First-principles data

| Crystal | Case | Method | Remark | Result |
|---|---|---|---|---|
| aqueous species Ni(C3H2O4)(OH)(H2O)3⁻ | octahedral, triplet, ligand bound by 2 carboxyl O; ligand, in any protonation state: malonate | B3LYP-D4/C-PCM with no outer waters | - | r(O–H) for the most positive H 0.971 Å; ZPE 366.8 kJ mol⁻¹; coordination number of nickel 6 |
| bare silicon (001) surface with a 2×1 reconstruction | band of the wag of H bonded to Ge and Si (mixed with the torsion of GeH2 bonded to Ge; one mode per cell) at the reacting site after the step Ge2H6(g) → Ge2H5* + H* (at neighbouring atoms of two dimers in one row (bare Si and bare Si)), simulation cell of 2.4 nm² | r2SCAN+rVV10 | not checked against measurements; this method's intensities are noisy on Si and Ge, and weak ones by twofold or more; the product may have lower forms | infrared band strength per cell for out-of-plane polarisation 1.6 km/mol |
| amorphous In-Ga-Zn oxide (In:Ga:Zn = 1:3:6) | O atom (bonded to 1 Ga and 2 Zn; 2.95 Å from the defect) at interstitial H (charge -1; as H on metal; nearest metals Zn at 1.6 Å, Zn at 1.6 Å, In at 2.7 Å, Zn at 3.1 Å and Zn at 3.2 Å) | r²SCAN | not checked against measurements; a learned potential made the glass; usually not the lowest form at this charge; includes a lasting rearrangement of the glass; without the cell's charged background, about 0.2 eV higher per unit of positive charge; with the core hole its sign may differ | ΔEB(O 1s, initial state) with respect to the pristine-film O average -0.16 eV; initial-state O 1s core-level binding energy shift relative to the same atom in the defect-free structure -0.21 eV |
| oxygen impurity at the (10-11)[1-210] symmetric tilt boundary in hexagonal close-packed ruthenium | one impurity atom per 0.66 nm² | r²SCAN | only its sign was checked against measurements | Rice-Wang embrittlement energy per solute atom, signed negative for embrittlers and positive for cohesion enhancers, solute not redistributed after cleavage -3.15 eV; ΔW_sep per unit area, no solute redistribution after cleavage -0.77 J/m^2 |